[DFT-HSE06] Na2HSI (P21/m), S-site P (P_S), 1 out of 8: theoretical widest band gap in the vicinity of the Fermi level = 2.053 eV, theoretical ε(lowest unoccupied) − ε(highest occupied) = 1.522 eV, net spin magnetisation per cell = 1 μ_B
[DFT-r2SCAN] MgPb5S2Se4 (P-1), neutral Se on the Pb site (Se_Pb) (next to 2 S and 4 Se), cell size N_atoms = 36: theoretical widest band gap in the vicinity of the Fermi level = 0.657 eV, theoretical ε(lowest unoccupied) − ε(highest occupied) = 0.657 eV